Computed values

crystal & space group & case & functional & remark & result \\
\hline
beta-gallium oxide & - & substitutional F on the O site (F_O), lowest formation energy configuration for each q & HSE06 & not checked against measurements & lowest principal value of the elastic dipole (positive if it expands the crystal) (charge +1, Fermi level at the valence band top) 0.1 eV; middle principal value of the elastic dipole (positive if it expands the crystal) (charge +1, Fermi level at the valence band top) 2.7 eV; highest principal value of the elastic dipole (positive if it expands the crystal) (charge +1, Fermi level at the valence band top) 3.1 eV \\
HfO2 (hafnium oxide) & No. 29 & vacancy-H pair (Va_Hf–H_i), lowest formation energy configuration for each q & HSE06 & not checked against measurements & lowest principal value of the elastic dipole (positive if it expands the crystal) (charge -3, Fermi level at the valence band top) 4.5 eV; middle principal value of the elastic dipole (positive if it expands the crystal) (charge -3, Fermi level at the valence band top) 12.8 eV; highest principal value of the elastic dipole (positive if it expands the crystal) (charge -3, Fermi level at the valence band top) 14.8 eV \\
4H-silicon carbide & No. 186 & Ta interstitial (Ta_i), lowest formation energy configuration for each q & HSE06 & not checked against measurements & lowest principal value of the elastic dipole (positive if it expands the crystal) (charge +1, Fermi level at the valence band top) 23.4 eV; middle principal value of the elastic dipole (positive if it expands the crystal) (charge +1, Fermi level at the valence band top) 26.0 eV; highest principal value of the elastic dipole (positive if it expands the crystal) (charge +1, Fermi level at the valence band top) 29.4 eV \\
wurtzite gallium nitride & - & substitutional Au on the Ga site (Au_Ga), lowest formation energy configuration for each q & HSE06 & not checked against measurements & lowest principal value of the elastic dipole (positive if it expands the crystal) (charge +1, Fermi level at the valence band top) 8.8 eV; middle principal value of the elastic dipole (positive if it expands the crystal) (charge +1, Fermi level at the valence band top) 10.3 eV; highest principal value of the elastic dipole (positive if it expands the crystal) (charge +1, Fermi level at the valence band top) 10.3 eV \\